Computed values

DFT-r2SCAN run on Mn2AlGa (P4/mmm, tetragonal) finished: average DOS within approximately ±0.2 eV of the Fermi level = 0.584 states/eV per atom, Fermi-surface average of vF = 4.183 10⁵ m/s, spin polarization near the Fermi level = -15.86 %, largest local magnetic moment (spin contribution) = 2.710 μ_B
vdW-DF3-opt2 run on Ba2Au6In (Fm-3m, cubic) (remark: doubtful) finished: average DOS within approximately ±0.2 eV of the Fermi level = 0.263 states/eV per atom
DFT-r2SCAN run on FeNiF6 (R-3, rhombohedral) finished: average DOS within approximately ±0.2 eV of the Fermi level = 0.200 states/eV per atom, spin polarization near the Fermi level = 100 %, largest local magnetic moment (spin contribution) = 3.975 μ_B
DFT-r2SCAN run on Sc3Au2In (P4/mmm, tetragonal) finished: average DOS within approximately ±0.2 eV of the Fermi level = 0.658 states/eV per atom, GH = 36.96 GPa, E_VRH = 98.26 GPa, elastic constant C11 = 132.0 GPa, elastic constant C12 = 76.51 GPa, elastic constant C13 = 84.10 GPa
LDA+SOC run on Mg2InN (R-3m, rhombohedral) finished: average DOS within approximately ±0.2 eV of the Fermi level = 0.228 states/eV per atom, Fermi-surface average of vF = 6.433 10⁵ m/s
LAK run on PtTaS2Se2 (C2/m) finished: average DOS within approximately ±0.2 eV of the Fermi level = 0.576 states/eV per atom
vdW-DF-C09 run on ZnIrH6 (R-3, rhombohedral) finished: average DOS within approximately ±0.2 eV of the Fermi level = 0.181 states/eV per atom
DFT (LDA) run on Mo5Al2C2N (R-3m, rhombohedral), at 5 GPa finished: average DOS within approximately ±0.2 eV of the Fermi level = 0.843 states/eV per atom
DFT-PBEsol run on FeCo2PtN (P4/mmm, tetragonal), -2% biaxial strain in the (001) plane (remark: doubtful) finished: average DOS within approximately ±0.2 eV of the Fermi level = 0.826 states/eV per atom, magnetocrystalline anisotropy energy (MAE, easy axis positive) = -0.006 meV atom⁻¹, magnetocrystalline anisotropy energy per unit volume (positive values favor an easy axis) = -0.094 MJ/m³
DFT-r2SCAN run on LaPtGeN (P4/nmm) finished: average DOS within approximately ±0.2 eV of the Fermi level = 0.377 states/eV per atom
DFT-HSE06 run on Hf2CoAl4 (Cm, monoclinic), on the lattice of Ti2CoAl4 finished: average DOS within approximately ±0.2 eV of the Fermi level = 0.452 states/eV per atom
DFT-PBEsol run on Zn4NiAgGa2 (P4/mmm, tetragonal) finished: average DOS within approximately ±0.2 eV of the Fermi level = 0.349 states/eV per atom